With GGA-PBEsol, we obtain for PtFe6Ni7 (P4/mmm) (at 1.5 GPa) (remark: doubtful: the average over energy may be far from the value at the Fermi level itself, and can even change the other way) a density of states within about 0.4 eV of the Fermi level of 0.928 states/eV per atom.